ScSn2SbS6 (space group Pmn21) / HSE06+D3 / theoretical E_g^dir 1.90 eV / crystal density 4.49 g/cc
strontium molybdenum nitride SrMoN2 (space group Pna2_1) / HSE06 / theoretical E_g^dir 0.85 eV
Fr6Te2S (space group P-62m) / HSE06 / theoretical E_g^dir 1.88 eV
magnesium tungsten hydride Mg2WH8 (space group I-42m) / r2SCANh / theoretical E_g^dir 3.69 eV / crystal density 4.24 g/cc / E_hull (compound itself excluded from the hull) -52 meV/atom